We ran optB88-vdW on Al₂SbBi (space group P4mm, no. 99) and found that its near-Fermi-level density of states (DOS, window half-width ≈ 0.4 eV) is 0.206 states/eV per atom.
We ran optB86b-vdW on a neutral Ti-site vacancy in TiTaNbC₃ (space group P3m1, no. 156) (24-atom supercell) and found that its near-Fermi-level density of states (DOS, window half-width ≈ 0.4 eV) is 0.276 states/eV per atom.
When a substitutional Re impurity at the Mo site in NbMoS₄ (space group P6̄m2, no. 187) (+3% (0001) epitaxial strain, dopant fraction 1/4) is calculated with rVV10, the near-Fermi-level density of states (DOS, window half-width ≈ 0.4 eV) is 0.465 states/eV per atom.
We ran PBE+D3(BJ) on ZrSnSe₂S₂ (space group P2/m, no. 10) (remark: doubtful) and found that its near-Fermi-level density of states (DOS, window half-width ≈ 0.4 eV) is 0.194 states/eV per atom.